Calculated properties

At the r2SCAN+rVV10 on rescaled r2SCAN geometries level, O bound to the N vacancy in diniobium nitride [P-31m] (energetically most favorable N site, O adjacent to 6 Nb) (remark: not checked against measurements; includes the vacancy's move to another kind of site) shows an interstitial O–vacancy binding energy without zero-point correction (positive = attractive) of 1.75 eV and a zero-point-corrected vacancy binding energy E_bind of interstitial O (ZPE from r2SCAN, positive when binding is favorable) of 1.74 eV.

According to PBEsol on rescaled r2SCAN geometries, O bound to the Mo vacancy in dimolybdenum carbide [Pbcn] (O coordination: 5 Mo + 2 C) (remark: not checked against measurements; the lowest interstitial has a host atom off its site, which may take a high barrier to reach; in the undisturbed crystal it would dissolve less, bind to vacancies more strongly and perhaps move faster; a lower form may have been missed) has an interstitial O–vacancy binding energy without zero-point correction (positive = attractive) of 1.24 eV and a zero-point-corrected vacancy binding energy E_bind of interstitial O (ZPE from r2SCAN, positive when binding is favorable) of 1.27 eV.